| crystal | space group | case | method | remark | result |
|---|---|---|---|---|---|
| a-Al2O3-coated a-In3GaZn2O8 | - | O atom (bonded to 1 H at 1.00 Å, 1 Zn at 2.11 Å and 2 In at 2.17 to 2.21 Å; bonded to the added H; 7.3 Å into the amorphous In3GaZn2O8 from the interface) at an O vacancy with added 2 H (charge +2; 6.0 Å into the amorphous In3GaZn2O8 from the interface) in a stack | HSE06 ΔSCF | atoms' shifts narrowly missed their lab check; one small model of the interface; includes a wider rearrangement of the stack; the passivant doesn't stay bonded at the defect | O 1s binding energy shift relative to the average inside the defect-free amorphous In3GaZn2O8 1.76 eV |
| gaseous Ru(dmp)2 | - | dmp: 3-dimethylaminopropyl | PBE0-D3(BJ) | - | energy of the triplet relative to the singlet 34.0 kJ mol⁻¹ |
| reaction Rh(EtCp)* → Rh* + (EtCp)* on Rh(211) | - | - | harmonic transition-state theory on r²SCAN+rVV10//rev-vdW-DF2 | the same calculation in rev-vdW-DF2 missed its lab check on barriers; an earlier saddle may be higher; the slab's lower magnetic state isn't used | log10(k1/s⁻¹), forward step, T = 200 °C 6.2; log10(k1/s⁻¹), forward step, T = 300 °C 7.3; log10(k1/s⁻¹), forward step, T = 400 °C 8.1; 300 °C reverse rate constant per site at unit coverages, log10(k/s⁻¹) 8.5 |
| Si-N bond scission by aqueous HF in Si(OH)3-NH2 (a model cluster for Si3N4) | - | microsolvated by 3 extra waters, 1 mol/L etchant, associative route | DLPNO-CCSD(T)/CBS//B3LYP-D4 plus ωB97M-V/SMD solvation | this method missed its lab check | ΔG of the reactant complex vs. separated reactants (25 °C) 7.2 kJ mol⁻¹; G(TS1) − G(separated reactants) for Si–F formation at 25 °C 14.8 kJ mol⁻¹; free energy of the adduct intermediate relative to the isolated reactants at 25 °C -47.6 kJ mol⁻¹; G(TS2) − G(separated reactants) for the Si–N bond-breaking step at 25 °C -31.9 kJ mol⁻¹; ΔG of the product complex vs. separated reactants (25 °C) -48.7 kJ mol⁻¹ |
| Co(CH3C(CH2)CH3)(tmeda)Cl adsorbed on Al/Co-terminated CoAl(110) | - | tmeda: tetramethylethylenediamine | rev-vdW-DF2 | a bond is so stretched that an adsorbate may be little more than its pieces | d_min(Co–Al), adsorbate Co to surface Al 2.38 Å; shortest Co_ads–Co_surf distance 2.72 Å; d_min(C–Co), adsorbate C to surface Co 2.07 Å; d_min(C–Al), adsorbate C to surface Al 2.36 Å; d_min(H–Co), adsorbate H to surface Co 1.67 Å; d_min(N–Al), adsorbate N to surface Al 2.46 Å |
| wurtzite AlN | P63mc | Re on Al's site | r²SCAN with HSE06 band edges | - | lowest stable charge state q -2 e |
| gaseous InMe2(NH2) | - | - | PBE0-D3(BJ) | - | distance from the central In to the ligand C atom 2.149 Å; distance from the central In to the ligand N atom 2.024 Å; IAO atomic charge at the In center 1.03 e; Bader partial charge on the In centre 1.35 e |
| β-phase Si3N4(0001) with 6.0 nm⁻² OH and 6.0 nm⁻² NH, with 6.0 nm⁻² OH exchanged for Cl | - | A = 1.50 nm² per surface cell | r²SCAN+rVV10 | from a provisional projection; the starting surface has a lower form | ICOHP_avg,before of retained Si–N back bonds for surface Si that ends up bonded to 1 added Cl -8.18 eV; average Si-N back-bond ICOHP after surface modification (unbroken bonds, surface Si with 1 added Cl) -8.18 eV |
| amorphous In-Ga-Zn-O (In:Ga:Zn = 2:1:3) | - | Zn atom (bonded to 4 O; 2.46 Å from the defect) at interstitial H (charge -1; as a hydroxyl; nearest metals Zn at 2.3 Å, Zn at 2.4 Å, Zn at 2.5 Å, In at 2.5 Å and Zn at 2.7 Å) | LAK on r²SCAN geometries | such values missed their lab check; a learned potential made the glass; it may ionize in a larger cell; metals trap two of the electrons, and in HSE06 such forms are almost never as stable as charge +1; includes a lasting rearrangement of the glass | ⁶⁷Zn quadrupolar coupling constant C_Q 39.3 MHz |
| aqueous cleavage of the Al-N bond of [Al(OH)3-NH2]⁻ (a cluster model of AlN in an alkali) by F⁻ | - | 3 additional explicit water molecules, 1 M etchant, pathway in which the metal first binds the incoming group | r²SCAN-D4/SMD//B3LYP-D4 | this method missed its lab check; continuum solvation is poor at so high a charge; includes the metal's uptake of water; the metal may hold too few waters | ΔG of the reactant complex vs. separated reactants (25 °C) -19.3 kJ mol⁻¹; G(TS1) − G(separated reactants) for Al–F formation at 25 °C 20.1 kJ mol⁻¹; free energy at 25 °C of the intermediate with the bond unbroken and a new non-aqua ligand on the metal centre, relative to the isolated reactants -16.8 kJ mol⁻¹; G(TS2) − G(separated reactants) for the Al–N bond-breaking step at 25 °C -5.1 kJ mol⁻¹; ΔG of the product complex vs. separated reactants (25 °C) -25.1 kJ mol⁻¹ |
| elementary step CHOH* + * → HCO* + H* on Mo(111) | - | - | RPBE//rev-vdW-DF2 | not checked against measurements | ΔrE for separately adsorbed species -0.84 eV |
| amorphous In-Ga-Zn-O (In:Ga:Zn = 4:1:1) | - | O atom (bonded to 2 In and 1 Zn; 3.17 Å from the defect) at interstitial H (charge -1; as H on metal; nearest metals In at 1.8 Å, In at 2.1 Å, Zn at 2.2 Å, Zn at 2.8 Å and Ga at 3.0 Å) | HSE06 on r²SCAN geometries | such values missed their lab check; a learned potential made the glass; the structure isn't a minimum in HSE06; usually not the lowest form at this charge | ¹⁷O quadrupole coupling C_Q (eQV_zz/h) 2.26 MHz |
| Re(0001) bearing 8.6 terrace O per nm² | - | etch step *ReO + *O → ReO2(g) (the Re is an adatom, and takes O from the terrace), A = 1.05 nm² per surface cell | r²SCAN+rVV10 | - | rhenium-oxygen distance in the transition-state geometry, for the bond that forms 2.89 Å; length of the shortest of 3 scissile Re-O bonds in the transition-state geometry 2.02 Å; length of the longest of 3 scissile Re-O bonds in the transition-state geometry 2.06 Å; lower-bound estimate of the imaginary harmonic frequency at the transition state 36 cm⁻¹ |
| P_W substitutional defect in amorphous WN | - | sample mean, one value per site | DFT-r2SCAN | not checked against measurements; a learned potential made the glass; some hops don't start from their lowest state; only 2 sites gave a value; sites were chosen for an easy hop of the host's atom | binding energy of the solute–V_W pair at neighbouring sites (positive = bound) 0.08 eV; vacancy-mechanism activation energy referenced to W self-diffusion, ΔEm − Eb with Eb positive for attraction -1.08 eV |
| SrCd2 | Imma | crystal structure from r²SCAN, cell edges a, b, c in order of increasing length | LAK | - | average Fermi velocity 6.10 ×10⁵ m/s |
| alpha-quartz silicon(IV) oxide | P3_221 | Ge–C complex (Ge_{Si}–C_{O}), charge 0, spin 1, about C1 symmetry, nucleus: C with 1 Si at 1.79 Å and 1 Ge at 1.85 Å, part of the defect and with the most spin | DFT-HSE06 | - | ¹³C isotropic hyperfine parameter a_iso 135 MHz; dipolar ¹³C hyperfine coupling constant T (A∥ = a_iso + 2T) -37.1 MHz; spin density integrated over the atom's Voronoi cell 1.725 electrons; net s-electron spin within the atom's projector augmented-wave sphere 0.067 electrons; net p-electron spin within the atom's projector augmented-wave sphere 0.816 electrons |